DFT results

| compound | theory | remark | adsorption energy from the free atom (negative if bound) [eV] |
|---|---|---|---|
| single tungsten adatom on Ru(0001) whose surface layer is a quarter Cu | RPBE | the same calculation in r2SCAN+rVV10 missed its lab check on metal adatoms; the added element's arrangement is assumed | -6.484 |
| isolated cobalt adatom on the (110) surface of tantalum subjected to 1.5% tensile biaxial strain | RPBE | the same calculation in r2SCAN+rVV10 missed its lab check on metal adatoms; functionals disagree on its spin | -4.369 |
| a single Al adatom on Cu(110) | PBEsol | the same calculation in r2SCAN+rVV10 missed its lab check on metal adatoms | -4.150 |
| lone Cu ad-atom on Re(0001) | RPBE | the same calculation in r2SCAN+rVV10 missed its lab check on metal adatoms | -2.898 |
| Cu/ML-WS2 (single adatom) at 3% biaxial tension | PBEsol | the same calculation in r2SCAN+rVV10 missed its lab check on metal adatoms | -1.577 |
| single W adatom on O-covered Rh(111) (θ_O = 0.25 ML) | r2SCAN+rVV10 | this method missed its lab check on metal adatoms; the adatom is metastable, as it's lower once it enters or rearranges the surface; the slab's magnetism may be an artefact; the added element's arrangement is assumed | -5.078 |
| a single N adatom on bare NiAl(110) | rev-vdW-DF2 | not checked against measurements | -5.536 |
| isolated aluminum adatom on the (0001) surface of titanium subjected to 3% tensile biaxial strain | RPBE | the same calculation in r2SCAN+rVV10 missed its lab check on metal adatoms | -3.179 |